Simulation summary

| Compound | Space group | System | Functional | Electron affinity [eV] | experimental value |
|---|---|---|---|---|---|
| MgHgZn3S5 | R3m | (11-20) face, 3.9 Å thick | GGA-PBEsol | 3.6 | - |
| Ba2LaNbO6 | C2/m | (010) face, 6.1 Å thick | AM05 | 1.5 | - |
| Sb2Se3 | Pnma | sheet, 2 ML | PBE+D3(BJ) | 4.2 | Sb2Se3 (Pnma): electron affinity 4.15 eV |
| zinc-blende SiGe | - | (110) face, H-terminated 13.7 Å slab | HSE06@PBE | 3.3 | - |